Crystal; Space group; System; Functional; Remark; Result
amorphous Ta2O5 capacitor with TiN(001) electrodes and 5.2 excess O atoms per nm²; -; "O atom (bonded to 2 Ta at 1.81 to 2.03 Å with an angle of 132°; 3.7 Å into the amorphous Ta2O5 from the electrode's outer plane) in a stack"; r²SCAN; one small model of the interface; "topological (Bader) charge of O in the ground state -1.15 e; core-hole-induced increase in on-site electron occupation for bands within about 1 eV of E_F 0.00"
low quartz (silicon(IV) oxide); -; B_i center, defect charge of -1; r²SCAN; -; "Bader effective charge of an individual O atom at a distance of 0.7 Å from the defect center -1.54 e; Bader effective charge of an individual Si atom at a distance of 2.3 Å from the defect center 2.89 e; Si QTAIM charge (single atom, 2.4 Å from the defect centre, lower-valued of 2 site types there) 2.89 e; partial charge q from Bader analysis of one Si atom 2.4 Å away from the defect center, the higher in signed value of 2 types there 3.26 e; ⟨q_Bader⟩ over 2 O atoms at 2.8 Å from the defect centre -1.61 e; ⟨q_Bader⟩ over 2 O atoms at 3.0 Å from the defect centre -1.62 e"
monoclinic HfO2; P21/c; P on Hf's site, charge +1; r²SCAN; -; "Bader effective charge of an individual O atom at a distance of 1.5 Å from the defect center -1.49 e; ⟨q_Bader⟩ over 3 O atoms at 1.6 Å from the defect centre -1.48 e; Bader effective charge of an individual O atom at a distance of 2.9 Å from the defect center -1.28 e; Bader effective charge of an individual Hf atom at a distance of 3.0 Å from the defect center 2.63 e; ⟨q_Bader⟩ over 2 O atoms at 3.0 Å from the defect centre -1.29 e; Bader effective charge of an individual O atom at a distance of 3.2 Å from the defect center -1.36 e"
indium gallium zinc oxide (InGaZnO4); P2/m; Ag_Ga center, Ga and Zn ordered in rows, charge 0, atom: O with 1 Ag at 1.99 Å and 3 In at 2.23 to 2.26 Å, 2.0 Å from the defect; r²SCAN; -; "QTAIM atomic charge of O in the ground state -1.12 e; change in O Bader charge relative to the perfect crystal 0.18 e"
alpha-aluminum(III) oxide; R-3c; C_Al–C_Al pair, defect charge of +2; r²SCAN; -; "⟨q_Bader⟩ over 2 O atoms at 1.4 Å from the defect centre -1.34 e; ⟨q_Bader⟩ over 2 O atoms at 2.2 Å from the defect centre -1.38 e; ⟨q_Bader⟩ over 2 O atoms at 2.8 Å from the defect centre -1.39 e; ⟨q_Bader⟩ over 2 O atoms at 3.0 Å from the defect centre -1.64 e; ⟨q_Bader⟩ over 2 O atoms at 3.4 Å from the defect centre -1.67 e; ⟨q_Bader⟩ over 2 O atoms at 3.9 Å from the defect centre -1.67 e"
amorphous HfO2 capacitor with TiN(001) electrodes and 5.2 excess O atoms per nm²; -; "O atom (bonded to 1 Al at 1.90 Å, 1 Ti at 1.92 Å and 1 Hf at 2.09 Å; bonded to the added Al; 1.5 Å into the amorphous HfO2 from the electrode's outer plane) at Al on N's site (0.7 Å outside the electrode's outer plane) in a stack"; r²SCAN; "one small model of the interface; the stack has a lower, rebuilt form; includes a wider rearrangement of the stack; atoms move off their sites"; "topological (Bader) charge of O in the ground state -1.44 e; core-hole-induced increase in on-site electron occupation for bands within about 1 eV of E_F -0.02"
monoclinic zirconium(IV) oxide; -; C_O–Ge_Zr pair, net charge -2, at the O lattice position having 4 Zr atoms 2.15 to 2.27 Å away; r²SCAN; -; "Bader effective charge of an individual O atom at a distance of 2.2 Å from the defect center -1.32 e; Bader effective charge of an individual O atom at a distance of 2.4 Å from the defect center -1.32 e; ⟨q_Bader⟩ over 2 O atoms at 2.6 Å from the defect centre -1.31 e; Bader effective charge of an individual O atom at a distance of 2.8 Å from the defect center -1.30 e; Bader effective charge of an individual Zr atom at a distance of 2.8 Å from the defect center 2.54 e; ⟨q_Bader⟩ over 2 Zr atoms at 2.9 Å from the defect centre 2.55 e"
pristine Mo(110); -; "O atom (in OH; bonded to H, and to 2 Mo of the surface) of reacted MeSO3H (split into CH3OS (on Mo), O (on Mo) and OH (on Mo)), θ = 0.89 nm⁻²"; r2SCAN on r2SCAN+rVV10 geometries; other products may be lower; "Q_Bader of O (ground state) -1.26 e; QTAIM charge of O in the presence of the core hole, including the hole's charge -0.85 e; Bader electron gain ΔN of the adsorbate in response to core ionization (overestimates the transferred charge) 0.50"
0.25 ML O(fcc)/Ir(111)-(2×2); -; "surface O atom (bonded to Ir, and to Mo of the adsorbate; 0.8 Å above the adsorbate-free surface's top heavy atom) beside intact adsorbed MoF6, θ = 0.98 nm⁻²"; r2SCAN on r2SCAN+rVV10 geometries; "partly dissociated, with a bond stretched by over 18%; a bond of the surface opens"; "Q_Bader of O (ground state) -0.87 e; QTAIM charge of O in the presence of the core hole, including the hole's charge -0.61 e"
fluorinated bixbyite In2O3(111) with a bridging fluorine density of 3.4 × 10¹⁴ cm⁻²; -; "surface O atom (bonded to 4 In; 1.8 Å below the surface's top heavy atom; one of 9 alike)"; r2SCAN on r2SCAN+rVV10 geometries; -; "Q_Bader of O (ground state) -1.26 e; QTAIM charge of O in the presence of the core hole, including the hole's charge -0.81 e; spread of initial-state O 1s binding-energy shifts over like sites (maximum minus minimum) 0.13 eV"
fluorinated wurtzite ZnO(10-10), with 11.9 F per nm²; -; "surface O atom (bonded to 4 Zn; 2.6 Å below the surface's top heavy atom; one of 4 alike)"; r2SCAN on r2SCAN+rVV10 geometries; the surface is metastable, as it has a lower form; "Q_Bader of O (ground state) -1.25 e; QTAIM charge of O in the presence of the core hole, including the hole's charge -0.80 e"
rutile germanium(IV) oxide; -; Ga_Ge center, charge -1, atom: O with 2 Ge at 1.85 Å and 1 Ga at 1.94 Å, 1.9 Å from the defect; r²SCAN; -; "QTAIM atomic charge of O in the ground state -1.30 e; change in O Bader charge relative to the perfect crystal -0.01 e"